Simulation summary

[DFT (PBEsol)] tetragonal Ag₂BeSiTe₄ (space group #82), temperature: 300: κL along the c axis at 300 K from the phonon BTE with PBEsol = 1.91 W/(m·K)
[DFT (r2SCAN)] hexagonal ScRh₃Ge₂ (space group #194): net spin moment = 0.00 Bohr magnetons per atom
[DFT (PBEsol)] Zr5Sb3S (space group P63/mcm), (21-32) surface: specific surface energy = 1.35 J/m2
[r²SCAN+rVV10] hexagonal AlB₂ (space group #191), (0001) face: work function Φ = 4.89 eV
[DFT (r2SCAN)] cubic Y₃InN (space group #221): minimum over directions of the phonon-limited resistivity ρ at 300 K (r2SCAN, with SOC correction if any) = 24.85 μΩ cm
[r²SCANh] rhombohedral BiGaO₃ (space group #161): cell volume per atom = 12.1 Å³ per atom
[Meep, on r²SCAN] trigonal Ni₂Ga₂Si (space group #164): photomask dense-line image contrast = 92.9 %, mask-induced best-focus difference between two pitches = 8.3 nm
[Boltzmann equation in the hybrid HSE06] AlGeO3 (space group P-31m): HSE06 Boltzmann-transport lattice thermal conductivity anisotropy (highest/lowest direction) at 300 K = 1.50, HSE06 lattice thermal conductivity along the least conductive direction at 300 K = 33.78 W/(m·K), HSE06-BTE average phonon linewidth normalized by frequency at 300 K = 0.60 %, direction-averaged lattice thermal conductivity κ_lat at 300 K from the HSE06 phonon BTE = 44.95 W/(m·K)